MgO8W3 (space group C2/m) by r²SCAN+U => E(lowest collinear) − E(spin spiral) 0.0 meV per magnetic atom, spin-spiral rotation angle per unit length 0 ° per nm, angular deviation δθ from collinearity for the nearest twisted spin pair in the magnetic spiral 0.00 deg, relative reduction in the energy cost of a spin twist due to competing magnetic couplings 70 %
copper(II) gallate (CuGa2O4) (space group Pmma) by r²SCAN+U => E(lowest collinear) − E(spin spiral) 0.2 meV per magnetic atom
V3O4 (space group I41md) by r²SCAN+U => E(lowest collinear) − E(spin spiral) 0.0 meV per magnetic atom, spin-spiral rotation angle per unit length 0 ° per nm, angular deviation δθ from collinearity for the nearest twisted spin pair in the magnetic spiral 0.00 deg, relative reduction in the energy cost of a spin twist due to competing magnetic couplings 0.00 %
LiMnNiO6Ru (space group R3) by r²SCAN+U => E(lowest collinear) − E(spin spiral) 0.0 meV per magnetic atom, spin-spiral rotation angle per unit length 0 ° per nm, angular deviation δθ from collinearity for the nearest twisted spin pair in the magnetic spiral 0.00 deg, relative reduction in the energy cost of a spin twist due to competing magnetic couplings 0.00 %
LiFeO2 (space group Pmmn) by r²SCAN+U => E(lowest collinear) − E(spin spiral) 0.0 meV per magnetic atom, spin-spiral rotation angle per unit length 0 ° per nm, angular deviation δθ from collinearity for the nearest twisted spin pair in the magnetic spiral 0.00 deg
Ir9Mn3Ru4 (space group R-3m) by r2SCAN => E(lowest collinear) − E(spin spiral) 0.0 meV per magnetic atom, spin-spiral rotation angle per unit length 0 ° per nm, angular deviation δθ from collinearity for the nearest twisted spin pair in the magnetic spiral 0.00 deg
O8SnV3 (space group P1) by r²SCAN+U => E(lowest collinear) − E(spin spiral) 0.0 meV per magnetic atom, relative reduction in the energy cost of a spin twist due to competing magnetic couplings 0.00 %, angular deviation δθ from collinearity for the nearest twisted spin pair in the magnetic spiral 0.00 deg, spin-spiral rotation angle per unit length 0 ° per nm
CoFe2In3AlO10 (space group P2/m) by r²SCAN+U => E(lowest collinear) − E(spin spiral) 5.6 meV per magnetic atom, spin-spiral period 9 angstrom, angular deviation δθ from collinearity for the nearest twisted spin pair in the magnetic spiral 66 deg, spin-spiral rotation angle per unit length 401 ° per nm
Ba4HfIr2O12 (space group R-3m) by r2SCAN => E(lowest collinear) − E(spin spiral) 1.7 meV per magnetic atom, spin-spiral rotation angle per unit length 230 ° per nm, spin-spiral period 16 angstrom, angular deviation δθ from collinearity for the nearest twisted spin pair in the magnetic spiral 66 deg
FeCrO3 (space group R-3) by r²SCAN+U => E(lowest collinear) − E(spin spiral) 0.0 meV per magnetic atom, spin-spiral rotation angle per unit length 0 ° per nm, angular deviation δθ from collinearity for the nearest twisted spin pair in the magnetic spiral 0.00 deg, relative reduction in the energy cost of a spin twist due to competing magnetic couplings 0.00 %
BaF4HMnPSr2 (space group R3m) by r2SCAN => E(lowest collinear) − E(spin spiral) 14.3 meV per magnetic atom, spin-spiral rotation angle per unit length 286 ° per nm, spin-spiral period 13 angstrom, angular deviation δθ from collinearity for the nearest twisted spin pair in the magnetic spiral 60 deg
Ca2HMn2P3 (space group Cmcm) by r2SCAN => E(lowest collinear) − E(spin spiral) 16.8 meV per magnetic atom, spin-spiral rotation angle per unit length 268 ° per nm, spin-spiral period 13 angstrom, angular deviation δθ from collinearity for the nearest twisted spin pair in the magnetic spiral 62 deg
Mg7VO8 (space group P4/mmm) by r²SCAN+U => E(lowest collinear) − E(spin spiral) 0.0 meV per magnetic atom, angular deviation δθ from collinearity for the nearest twisted spin pair in the magnetic spiral 0.00 deg, spin-spiral rotation angle per unit length 0 ° per nm
diiron nickel tetraoxide (NiFe2O4) (space group C2/m) by r²SCAN+U => E(lowest collinear) − E(spin spiral) 5.7 meV per magnetic atom, spin-spiral rotation angle per unit length 147 ° per nm, spin-spiral period 25 angstrom
MnIr8 (space group I4/mmm) by r2SCAN => E(lowest collinear) − E(spin spiral) 0.0 meV per magnetic atom, relative reduction in the energy cost of a spin twist due to competing magnetic couplings 0.00 %, angular deviation δθ from collinearity for the nearest twisted spin pair in the magnetic spiral 0.00 deg, spin-spiral rotation angle per unit length 0 ° per nm
FeMnO6Sc2 (space group R3m) by r²SCAN+U => E(lowest collinear) − E(spin spiral) 10.7 meV per magnetic atom, spin-spiral rotation angle per unit length 369 ° per nm, spin-spiral period 10 angstrom, angular deviation δθ from collinearity for the nearest twisted spin pair in the magnetic spiral 62 deg
Mg4Ru2O9 (space group P-3c1) by r2SCAN => E(lowest collinear) − E(spin spiral) 0.4 meV per magnetic atom
LiPb4MnTa5S11 (space group R3m) by r²SCAN+rVV10 => E(lowest collinear) − E(spin spiral) 15.8 meV per magnetic atom, spin-spiral period 10 angstrom, angular deviation δθ from collinearity for the nearest twisted spin pair in the magnetic spiral 60 deg, spin-spiral rotation angle per unit length 357 ° per nm
Mn4Ni (space group I4/m) by r2SCAN => E(lowest collinear) − E(spin spiral) 0.0 meV per magnetic atom, spin-spiral rotation angle per unit length 0 ° per nm, angular deviation δθ from collinearity for the nearest twisted spin pair in the magnetic spiral 0.00 deg
CrFe2GaO6 (space group Cm) by r²SCAN+U => E(lowest collinear) − E(spin spiral) 5.8 meV per magnetic atom, spin-spiral rotation angle per unit length 296 ° per nm, spin-spiral period 12 angstrom, angular deviation δθ from collinearity for the nearest twisted spin pair in the magnetic spiral 90 deg
MnFeF5 (space group C2/c) by r²SCAN+U => E(lowest collinear) − E(spin spiral) 1.4 meV per magnetic atom, spin-spiral rotation angle per unit length 253 ° per nm, spin-spiral period 14 angstrom, angular deviation δθ from collinearity for the nearest twisted spin pair in the magnetic spiral 47 deg
CdFe4O12V2 (space group R3m) by r²SCAN+U => E(lowest collinear) − E(spin spiral) 13.1 meV per magnetic atom, spin-spiral rotation angle per unit length 362 ° per nm, spin-spiral period 10 angstrom, angular deviation δθ from collinearity for the nearest twisted spin pair in the magnetic spiral 62 deg
Ca7O14SrV6 (space group R-3) by r²SCAN+U => E(lowest collinear) − E(spin spiral) 4.1 meV per magnetic atom, spin-spiral rotation angle per unit length 294 ° per nm, spin-spiral period 12 angstrom, angular deviation δθ from collinearity for the nearest twisted spin pair in the magnetic spiral 85 deg
Fe2MoO6 (space group P42/mnm) by r²SCAN+U => E(lowest collinear) − E(spin spiral) 0.0 meV per magnetic atom, relative reduction in the energy cost of a spin twist due to competing magnetic couplings 25 %, angular deviation δθ from collinearity for the nearest twisted spin pair in the magnetic spiral 0.00 deg, spin-spiral rotation angle per unit length 0 ° per nm